Calculated properties

orthorhombic AlMgNa2F7 in Imma, neutral F-site vacancy (next to 1 Al and 1 Mg), 44-atom supercell / DFT-HSE06 / computed largest gap near EF 6.166 eV / computed energy gap between occupied and unoccupied states 1.948 eV / total spin magnetic moment of the cell 1 μB / largest single-site spin moment (m_max) 0.060 μB
(010) monoclinic Al3CuY2 surface in Cm, 4.4 Å thick film / r2SCAN+SOC (remark: doubtful) / electronic density of states near the Fermi level (within about 0.2 eV) 0.671 states/eV per atom